{"compound": "luzonite Ga0.75Al0.25As", "system": "Sc_{Al}, chemically ordered alloy, elemental reservoirs (Δμi = 0 for all species)", "method": "hybrid DFT (HSE06)", "remark": "a hybrid suits this metal reservoir poorly; not checked against measurements", "formation energy with Fermi level in mid gap [eV]": -0.27, "most stable charge with Fermi level in mid gap [e]": 0.00, "formation energy with Fermi level at valence band top (charge 0) [eV]": -0.27}
{"compound": "Al8SbAs7", "space_group": "F-43m", "system": "interstitial Cr, an ordered alloy, with the pure elements as reservoirs", "method": "r2SCAN with HSE06 band edges", "remark": "a lower state may be missing; not checked against measurements", "formation energy with Fermi level in mid gap [eV]": 1.51, "most stable charge with Fermi level in mid gap [e]": 1}